{"compound": "LiGa2Ge2", "space_group": "I-42d, #122", "system": "pair: Ga Ge", "method": "a learned potential", "cost of the cheapest exchange of two atoms by a learned potential, in cells that it relaxed and DFT didn't [eV]": 0.06, "height of the lowest other order in the smallest cells, or in any if it lies clearly below the crystal, by a learned potential, in cells that it relaxed and DFT didn't [meV per atom]": 5}
{"compound": "Mg6Cd2SeS7", "space_group": "P3m1, #156", "system": "pair: Cd Mg", "method": "a learned potential", "cost of the cheapest exchange of two atoms by a learned potential, in cells that it relaxed and DFT didn't [eV]": 0.06, "height of the lowest other order in the smallest cells, or in any if it lies clearly below the crystal, by a learned potential, in cells that it relaxed and DFT didn't [meV per atom]": 4}
{"compound": "KNaAu4", "space_group": "F-43m", "system": "pair: K Na", "method": "a learned potential", "cost of the cheapest exchange of two atoms by a learned potential, in cells that it relaxed and DFT didn't [eV]": -0.15, "height of the lowest other order in the smallest cells, or in any if it lies clearly below the crystal, by a learned potential, in cells that it relaxed and DFT didn't [meV per atom]": -10}